DFT results

At the LAK on r²SCAN geometries level, an O atom (bonded to 2 In and 2 Zn; 3.98 Å from the defect) at an O vacancy (charge +2; the missing O was bonded to 2 In and 2 Zn; nearest metals Zn at 2.2 Å, In at 2.4 Å, In at 2.4 Å, Ga at 3.0 Å and Zn at 3.5 Å) in amorphous InGaZnO4 (remark: such values missed their lab check; a learned potential made the glass; includes a lasting rearrangement of the glass) shows a quadrupole coupling C_Q of ¹⁷O of -2.35 MHz.